At the r2SCAN on r2SCAN+rVV10 geometries level, a C atom (in C12H15HfO; bonded to H, 2 C and Hf; one of 8 alike) of the adsorbed product of the step O-Hf(MeCp)2(OMe)* + H2O → O-Hf(MeCp)2(OH)* + MeOH (earlier: Hf(MeCp)2Me(OMe) binds at O-H and loses Me as CH4) on α-cristobalite SiO2(101) with 4.9 single silanols per nm² (coverage 0.61 per nm²) (remark: the product may have lower forms) shows a Bader charge on C in the ground state of -0.21 e, a Bader charge on C in the core-hole state, including the charge of the hole of -1.29 e, a core-hole-induced increase in the adsorbate's Bader electron count (overestimates CT) of 0.10 and a range of initial-state C 1s core-level shifts among like atoms (max − min) of 0.43 eV.